Computed values

Crystal & Symmetry & Functional & Net magnetic moment [μB/atom] \\
\hline
Ni2HfGa & No. 225 & DFT (PBEsol) & 0.00 \\